With r²SCAN+D3(BJ), we obtain for In6S4Se2Te3 (space group Cm) (remark: doubtful: it includes the strain energy of another functional's geometry) a formation energy per atom of -0.59 eV/atom.
With PBEsol+DMFT, we obtain for MnCoGe (space group #194) (ε_[11-20] = -1.5%, uniaxial) a highest long-lived on-site d-electron moment in the paramagnetic (PM) phase of 2.720 Bohr magnetons and a max. d-shell μ_inst of 3.071 Bohr magnetons.